According to DFT-r2SCAN, Fe2Al (Cmcm) has a colour CIELAB (L*) of 76, a colour CIELAB (a*) of 1, a colour CIELAB (b*) of 3 and a colour CIELAB (C*) of 4. According to DFT-r2SCAN, Ti2Be17 (R-3m) has a resistivity times mean free path along worst axis of 18.5 ×10⁻¹⁶ Ω m². According to r²SCAN+U, BaZnFeF7 (P2_1/c) has an electron density of states mass of 43 m_e, an effective density of conduction states at 300 K of 7e+21 per cm³, a distance to the next conduction band of its spin of 0.00 eV, a hole mass of 23 m_e, a hole density of states mass of 15 m_e and an effective density of valence states at 300 K of 1.5e+21 per cm³. According to DFT-r2SCAN, Na2Li5Sn4 (R-3m) has a bulk modulus of 25 GPa. At the DFT-r2SCAN level, Ca2TaIr3 (P63/mmc) (remark: metallic, and in good metals electrons carry most of the heat) shows a bulk over shear modulus of 2.64, a longitudinal sound speed of 4.41 km/s, a transverse sound speed of 2.21 km/s, a mean sound speed of 2.48 km/s, a Debye temperature of 279 K and a minimum lattice thermal conductivity of 0.70 W/(m K). According to DFT-r2SCAN, CaAu4InGa2 (R-3m) has an absorption of a small sphere in water (400 to 700 nm) of 12 μm²/μm³ and an absorption of a small sphere in water (700 to 1350 nm) of 2.8 μm²/μm³. At the DFT-r2SCAN level, Y3CoAg2 (Cmmm) shows a mean Bader basin volume (Y) of 16.8 Å³, a mean Bader basin volume (Co) of 25.7 Å³ and a mean Bader basin volume (Ag) of 29.3 Å³. According to r²SCAN shifted to the HSE06 gap, Rb2Li2ThO4 (C2/m) has an onset of direct absorption at 1 per μm of 5.70 eV, a theoretical onset above band gap of 0.58 eV, an onset of direct absorption at 10 per μm of 6.35 eV, a direct absorption at 589 nm of 0.00 per μm and an efficiency of an ideal solar cell 0.5 μm thick by direct absorption of 0.0 %. At the DFT-r2SCAN level, Nb2Ni2GeSi (Pmc21) shows an interband ε2 (0.5 eV) of 63, an interband ε2 (0.75 eV) of 32, an interband ε2 (1 eV) of 25, an interband ε2 (1.25 eV) of 26, an interband ε2 (1.5 eV) of 26 and an interband ε2 (2 eV) of 22. According to DFT-r2SCAN, CaMg2In5 (I4/mmm) has an electrons per atom (filled shells, In 5s) of 1.4, a band centre from the Fermi level (filled shells, In 5s) of -5.16 eV, an electrons per atom (filled shells, In 5p) of 2.4 and a band centre from the Fermi level (filled shells, In 5p) of -2.86 eV. At the r²SCAN with spin–orbit coupling level, RbUO2(AsO4) (C2/c) shows a valence spin splitting of 0.00 meV, a valence spin splitting coefficient α of 0.00 eV Å, a conduction spin splitting of 0.00 meV and a conduction spin splitting coefficient α of 0.00 eV Å. At the DFT-HSE06 level, Mg4GeSi (R-3m) shows a theoretical band gap of 0.5 eV.